monoclinic HfO2, Ir in an interstitial position, N↑ − N↓ equivalent to 1 μB at q = 0 and 0 μB at q = -1, higher-lying local minimum at q = -1 by HSE06 (remark: one charge is never the lowest (negative U); such values missed their lab check) -> relaxation energy in charge state 0, from the equilibrium geometry of charge state -1 1.28 eV, Huang–Rhys S of the final charge state 0 after a vertical transition at the geometry of charge state -1 44, effective phonon energy ħΩ in charge state 0, along the 0/-1 configuration coordinate 25 meV, relaxation energy in charge state -1, from the equilibrium geometry of charge state 0 1.36 eV, Huang–Rhys S of the final charge state -1 after a vertical transition at the geometry of charge state 0 43, effective phonon energy ħΩ in charge state -1, along the 0/-1 configuration coordinate 27 meV
diamond cubic Si (Fd-3m), Se on Si's site, net spin 0 μB at charge +2 and 1 μB at charge +1 by DD-r²SCAN (remark: such values missed their lab check) -> relaxation energy in charge state +2, from the equilibrium geometry of charge state +1 0.03 eV, Huang–Rhys S of the final charge state +2 after a vertical transition at the geometry of charge state +1 0.79, effective phonon energy ħΩ in charge state +2, along the +2/+1 configuration coordinate 37 meV, relaxation energy in charge state +1, from the equilibrium geometry of charge state +2 0.03 eV, Huang–Rhys S of the final charge state +1 after a vertical transition at the geometry of charge state +2 0.79, effective phonon energy ħΩ in charge state +1, along the +2/+1 configuration coordinate 37 meV
InGaZnO4 (P2/m), Se-on-O substitution, cation-ordered structure, O site coordinated by 1 Ga + 3 In, average distance 2.15 Å, total magnetic moment 1 μB for q = +3 and 0 μB for q = +2, metastable configuration for q = +2 by r²SCAN (remark: it has rearranged away from the named sites; one charge is never the lowest (negative U); an unsure charge correction; one charge would lose its carrier to a band; such values missed their lab check) -> relaxation energy in charge state +2, from the equilibrium geometry of charge state +3 1.52 eV
HfZrO4 (Pc), Zr-site vacancy, N↑ − N↓ equivalent to 0 μB at q = -2 and 1 μB at q = -3, higher-lying local minimum at q = -3 by DD-r²SCAN (remark: a lower electronic state was found; one charge is never the lowest (negative U); such values missed their lab check) -> relaxation energy in charge state -2, from the equilibrium geometry of charge state -3 2.90 eV
corundum (Al2O3), Rh in an interstitial position, M_tot = 0 μ_B at q = -1, M_tot = 1 μ_B at q = -2 by DD-r²SCAN (remark: the same atoms are lower as another defect; such values missed their lab check) -> relaxation energy in charge state -1, from the equilibrium geometry of charge state -2 1.86 eV, Huang–Rhys S of the final charge state -1 after a vertical transition at the geometry of charge state -2 50, effective phonon energy ħΩ in charge state -1, along the -1/-2 configuration coordinate 31 meV, effective phonon energy ħΩ in charge state -2, along the -1/-2 configuration coordinate 27 meV, PL FWHM (0 K, hole capture, initial charge -2) 0.66 eV
monoclinic ZrO2 (P21/c), Te-on-O substitution, 4-fold Zr-coordinated O site, mean distance 2.21 Å, total magnetic moment 1 μB for q = +5 and 0 μB for q = +4, metastable configuration for q = +5 by HISS (remark: it has rearranged away from the named sites; one charge is never the lowest (negative U); an unsure charge correction; such values missed their lab check) -> relaxation energy in charge state +5, from the equilibrium geometry of charge state +4 0.98 eV, Huang–Rhys S of the final charge state +5 after a vertical transition at the geometry of charge state +4 30, effective phonon energy ħΩ in charge state +5, along the +5/+4 configuration coordinate 26 meV, relaxation energy in charge state +4, from the equilibrium geometry of charge state +5 1.21 eV, Huang–Rhys S of the final charge state +4 after a vertical transition at the geometry of charge state +5 38, effective phonon energy ħΩ in charge state +4, along the +5/+4 configuration coordinate 27 meV
beta-Si3N4, interstitial Si, N↑ − N↓ equivalent to 1 μB at q = -3 and 0 μB at q = -4, higher-lying local minimum at q = -4 by DD-r²SCAN (remark: an unsure charge correction; such values missed their lab check) -> relaxation energy in charge state -3, from the equilibrium geometry of charge state -4 0.66 eV, Huang–Rhys S of the final charge state -3 after a vertical transition at the geometry of charge state -4 8.5, effective phonon energy ħΩ in charge state -3, along the -3/-4 configuration coordinate 65 meV, relaxation energy in charge state -4, from the equilibrium geometry of charge state -3 0.64 eV, Huang–Rhys S of the final charge state -4 after a vertical transition at the geometry of charge state -3 8.3, effective phonon energy ħΩ in charge state -4, along the -3/-4 configuration coordinate 65 meV
4H-SiC (P63mc), Be-on-Si substitution, Si(h) site, total magnetization 1 μ_B (q = -1) and 0 μ_B (q = -2) by HISS (remark: such values missed their lab check) -> relaxation energy in charge state -1, from the equilibrium geometry of charge state -2 0.73 eV, Huang–Rhys S of the final charge state -1 after a vertical transition at the geometry of charge state -2 12, effective phonon energy ħΩ in charge state -1, along the -1/-2 configuration coordinate 56 meV, relaxation energy in charge state -2, from the equilibrium geometry of charge state -1 0.90 eV, Huang–Rhys S of the final charge state -2 after a vertical transition at the geometry of charge state -1 12, effective phonon energy ħΩ in charge state -2, along the -1/-2 configuration coordinate 74 meV
beta-Ga2O3 (C2/m), W-on-Ga substitution, gallium site having 6 oxygen neighbours, mean distance 2.00 Å, excess of spin-up over spin-down worth 2 μB at charge +1 and 3 μB at charge 0 by r²SCAN (remark: one charge would lose its carrier to a band; from an extrapolated curve; such values missed their lab check) -> relaxation energy in charge state 0, from the equilibrium geometry of charge state +1 0.74 eV, Huang–Rhys S of the final charge state 0 after a vertical transition at the geometry of charge state +1 15
GaN, complex of a Ga-site vacancy and a Sn-on-Ga substitution, M_tot = 1 μ_B at q = -1, M_tot = 0 μ_B at q = -2 by r²SCAN (remark: such values missed their lab check) -> relaxation energy in charge state -1, from the equilibrium geometry of charge state -2 0.37 eV, Huang–Rhys S of the final charge state -1 after a vertical transition at the geometry of charge state -2 8.5, effective phonon energy ħΩ in charge state -1, along the -1/-2 configuration coordinate 33 meV, relaxation energy in charge state -2, from the equilibrium geometry of charge state -1 0.52 eV, Huang–Rhys S of the final charge state -2 after a vertical transition at the geometry of charge state -1 11, effective phonon energy ħΩ in charge state -2, along the -1/-2 configuration coordinate 40 meV
zircon-type HfSiO4, Si-site vacancy, M_tot = 2 μ_B at q = -2, M_tot = 1 μ_B at q = -3 by HISS (remark: one charge is never the lowest (negative U); the spin is unsure; such values missed their lab check) -> relaxation energy in charge state -2, from the equilibrium geometry of charge state -3 1.75 eV, Huang–Rhys S of the final charge state -2 after a vertical transition at the geometry of charge state -3 62, effective phonon energy ħΩ in charge state -2, along the -2/-3 configuration coordinate 25 meV, relaxation energy in charge state -3, from the equilibrium geometry of charge state -2 1.75 eV, Huang–Rhys S of the final charge state -3 after a vertical transition at the geometry of charge state -2 63, effective phonon energy ħΩ in charge state -3, along the -2/-3 configuration coordinate 24 meV
low quartz (SiO2), Hg-on-Si substitution, N↑ − N↓ equivalent to 0 μB at q = 0 and 1 μB at q = -1, higher-lying local minimum at q = 0 by HSE06 (remark: a lower electronic state was found; such values missed their lab check) -> relaxation energy in charge state 0, from the equilibrium geometry of charge state -1 1.05 eV, Huang–Rhys S of the final charge state 0 after a vertical transition at the geometry of charge state -1 57, effective phonon energy ħΩ in charge state 0, along the 0/-1 configuration coordinate 13 meV, relaxation energy in charge state -1, from the equilibrium geometry of charge state 0 1.40 eV, Huang–Rhys S of the final charge state -1 after a vertical transition at the geometry of charge state 0 88, effective phonon energy ħΩ in charge state -1, along the 0/-1 configuration coordinate 13 meV
AlN, complex of an Al-site vacancy and an Y-on-Al substitution, N↑ − N↓ equivalent to 2 μB at q = +1 and 3 μB at q = 0, higher-lying local minimum at q = +1 by DD-r²SCAN (remark: the same atoms are lower as another defect; may be a broken-symmetry spin state; the spin is unsure; such values missed their lab check) -> relaxation energy in charge state +1, from the equilibrium geometry of charge state 0 0.90 eV, Huang–Rhys S of the final charge state +1 after a vertical transition at the geometry of charge state 0 21, effective phonon energy ħΩ in charge state +1, along the +1/0 configuration coordinate 37 meV, relaxation energy in charge state 0, from the equilibrium geometry of charge state +1 0.64 eV, Huang–Rhys S of the final charge state 0 after a vertical transition at the geometry of charge state +1 14, effective phonon energy ħΩ in charge state 0, along the +1/0 configuration coordinate 37 meV
bixbyite In2O3 (Ia-3), Al on In's site, on the In site with 6 O neighbours at a mean 2.19 Å, net spin 1 μB at charge +1 and 0 μB at charge 0, in a metastable form at charge 0 by HISS (remark: such values missed their lab check) -> relaxation energy in charge state +1, from the equilibrium geometry of charge state 0 1.21 eV, Huang–Rhys S of the final charge state +1 after a vertical transition at the geometry of charge state 0 36, effective phonon energy ħΩ in charge state +1, along the +1/0 configuration coordinate 30 meV, relaxation energy in charge state 0, from the equilibrium geometry of charge state +1 1.62 eV, Huang–Rhys S of the final charge state 0 after a vertical transition at the geometry of charge state +1 41, effective phonon energy ħΩ in charge state 0, along the +1/0 configuration coordinate 37 meV